{"compound": "SnGeSi₆C₈", "space_group": "#8", "method": "PBE+rVV10L", "remark": "doubtful: it includes the strain energy of another functional's geometry", "energy of mixing ΔE_mix (reference states: SnSi₃C₄ and GeSi₃C₄, both in space group R3m) [meV atom⁻¹]": 1.188}